Crystal	Symmetry	Method	Remark	E − E(P-62m) [meV atom⁻¹]
TaN	P63mc	rSCAN	doubtful: it includes the strain energy of another functional's geometry	447.7
barium iodide (BaI₂)	P-3m1	PBE+D4	doubtful: it includes the strain energy of another functional's geometry	94.22